Computed values

Ge2S2TeSe, sheet
functional: rSCAN
remark: doubtful
work function: 4.90 eV

Zn5S3Se2 (Cm), neutral S-on-Se antisite (site 1 of 2), 30-atom cell, from the pure elements
functional: SevenNet-l3i5 (machine-learned potential)
defect formation energy: -0.24 eV

CoCuFe₄O₈ (F4̄3m, #216)
functional: DFT-PBEsol
net moment: 0.57 μB/atom
experiment: Cu0.5Co0.5Fe2O4 (alloy, spinel, Fd-3m): saturation moment per atom 0.34207 μB (powder, 298 K, room-temperature value, SQUID magnetometry)

(110)-oriented LiBeIrCu surface (F4̄3m, #216), 9.8-Å-thick slab
functional: LDA (VWN)
calculated band gap: 0.00 eV

(001)-oriented ordered Sn₀.₅Ge₀.₅O₂ surface (P2₁/c, #14), 7.6-Å-thick slab
functional: DFT (LDA)
ionization energy: 7.40 eV

LiS (P-62m)
functional: DFT-PBE
remark: doubtful: it includes the strain energy of another functional's geometry
energy of formation: -0.91 eV/atom

PdCoPt3Ni3 (P-4m2)
functional: DFT-PBEsol
density of states within about 0.4 eV of the Fermi level: 1.295 states/eV per atom
spin polarisation near the Fermi level: -43.41 %
largest spin moment on one atom: 1.921 μB

In2AlAs3 (Cm), Pb substituting for Al, 1 in 5
functional: PET-OMAD-S (machine-learned potential)
substitution energy: 1.52 eV

FePd (R-3m), (11-20) surface, 8.0 Å film
functional: DFT-PBE
work function: 4.20 eV

(001)-oriented ordered Ge₀.₅Si₀.₅O₂ surface (P2₁, #4), 14.1-Å-thick slab
functional: DFT-PBE
calculated smallest direct gap: 2.958 eV

ordered Mg₀.₂₅Zn₀.₇₅O (P3m1, #156), neutral V(Mg) defect, 32-atom simulation cell
functional: DFT-r2SCAN
remark: doubtful: the moment doesn't fit the electron count, so bands are partly filled on this k-mesh
net spin moment of the cell: 1.722 μB
largest spin moment on one atom: 0.329 μB

(101̄0)-oriented NbTa₂O₆ surface (P3̄m1, #164), 6.3-Å-thick slab
functional: DFT-PBE
mean distance to the nearest neighbour: 1.957 Å
distance between the film's outermost nuclei: 5.675 Å
shortest distance between two atoms: 1.827 Å